{"compound": "hexagonal TlInS2 (10-12) on a rhombohedral NaInS2 (10-14) substrate, fit 2", "method": "r²SCAN+rVV10 with HSE06 band edges", "hole barrier from TlInS2 into NaInS2 [eV]": 0.780, "electron barrier from NaInS2 into TlInS2 [eV]": -1.24}
{"compound": "orthorhombic LaRhO3 (100) on a cubic Cu3VS4 (110) substrate", "method": "r²SCAN+rVV10 with HSE06 band edges", "hole barrier from LaRhO3 into Cu3VS4 [eV]": -0.331, "electron barrier from Cu3VS4 into LaRhO3 [eV]": -0.187}